DFT results

[HSE06 on r2SCAN geometries] amorphous InGaZnO_x (In/Ga/Zn molar ratio 3/1/1), O atom (bonded to 2 In, 1 Ga and 1 Zn; 3.85 Å from the defect) at interstitial H (charge +1; as a hydroxyl; nearest metals Zn at 2.3 Å, In at 2.6 Å, In at 2.6 Å, In at 2.6 Å and In at 3.0 Å) (remark: such values missed their lab check; a learned potential made the glass; the structure isn't a minimum in HSE06; includes a lasting rearrangement of the glass): ¹⁷O quadrupole coupling C_Q (eQV_zz/h) = 4.10 MHz